DFT results

At the rev-vdW-DF2 level, the (100) surface of Y4AsTe3 (I4/mmm) (6.0 Å film) shows a work function of 3.48 eV.
At the HSE06 level, ordered Ba0.5Sr1.5Cu (C2/m, #12) shows a density of states within about 0.4 eV of the Fermi level of 0.737 states/eV per atom.
At the DD-r²SCANH level, BaN6 (P21/m, #11) shows a calculated widest gap near the Fermi level of 6.756 eV and a calculated gap between filled and empty levels of 6.756 eV.
According to r2SCAN, the (010) surface of Zn2SnSiN4 (Pmn21) (11.2 Å film) has a surface energy of 1.21 J/m2.
According to PET-MAD-S 1.6+D3(BJ) (machine-learned potential), K4In4As3P (P1, #1) has a formation energy of -0.58 eV/atom.
At the HSE12s level, the (11-20) face of BaYPt2P2 (P-3m1, #164) (8.2 Å thick film) shows a work function of 3.79 eV.
According to PET-OMat-S (machine-learned potential), the neutral Zn self-interstitial (Zn_i) in CsCdZn3As3 (Pmm2, #25) (vs. pure elements, 32 atoms/cell) has a formation energy of 1.52 eV.
At the LDA level, the (0 1 0) face of In2AlF6 (C2/m, #12) (7.2 Å thick film) (remark: doubtful: it includes the strain energy of another functional's geometry) shows a surface energy of 0.35 J/m2.
At the revTPSS level, a Cl-for-O substitution (ClO) (next to 2 Nb) in K3Nb2BiO9 (P-3m1, #164) (1 out of 18) (remark: doubtful: a missing or small moment may come from starting with too little spin, or none) shows a calculated gap between filled and empty levels of 0.000 eV.
According to PBEsol, Ti4Ta4C7N (I-42m) (middle pair) (remark: doubtful) has an interaction energy of the pair (negative for attraction) of 0.144 eV.
At the r2SCAN level, a Ti-for-Cu substitution (TiCu) in L11 PtCu (1 out of 16) shows a density of states within about 0.4 eV of the Fermi level of 0.471 states/eV per atom.
At the r²SCAN+SOC level, the (10-11) face of AlB2-type ZrB2 (8.6 Å thick film) shows a density of states within about 0.2 eV of the Fermi level of 0.225 states/eV per atom.
According to r2SCAN, the (0 1 0) face of TaNb2Mo3 (Amm2, #38) (9.6 Å thick film) has a surface energy of 3.25 J/m2.
At the PBEsol level, a neutral As-on-Al antisite (site 2 of 3) in Ga5Al3P5As3 (Pm) (32-atom cell) shows a calculated widest gap near the Fermi level of 0.235 eV and a calculated gap between filled and empty levels of 0.000 eV.
According to HSE06, a neutral Mo vacancy (VMo) (site 1 of 3) in Mo5RuIrAl (Pmm2, #25) (32-atom supercell) has a density of states within about 0.4 eV of the Fermi level of 0.546 states/eV per atom.
According to optB86b-vdW, a neutral Se-on-Te antisite (site 2 of 3) in Ta2Pt2Se5Te3 (P3m1) (36-atom cell) has a density of states within about 0.4 eV of the Fermi level of 0.422 states/eV per atom.